{"formula": "monoclinic K1 Na2 O3 P1 S1", "sg": "Cm", "xc": "r²SCAN", "lattice parameter a [Å]": 7.672, "unit-cell parameter b [Å]": 7.903, "lattice parameter c [Å]": 5.481, "crystallographic density D_x [g/cm³]": 2.482, "mean nearest-neighbor separation [Å]": 1.945, "conventional unit cell angle β [deg]": 127.9}